First-principles data

formula & symmetry & case & method & remark & core-level Hf 4f binding-energy shift (relative to the perfect crystal) [eV] \\
\hline
HfZrO$_{4}$ & Pc, No. 7 & O vacancy complexed with a H interstitial defect (V$_{\mathrm{O}}$–H$_{\mathrm{i}}$), polar orthorhombic phase, Hf and Zr in alternate (001) planes, charge -3, on the O site with 2 Zr at 2.04 to 2.16 Å and 1 Hf at 2.13 Å, atom: Hf with 1 H at 2.04 Å and 6 O at 2.04 to 2.22 Å, 2.0 Å from the defect & HSE06 ΔSCF on r2SCAN geometries & such values missed their lab check, which had only other elements; the frozen core may make Hf's shifts 10 to 20% too large; less sure, as charge may have moved towards the hole & -0.72 \\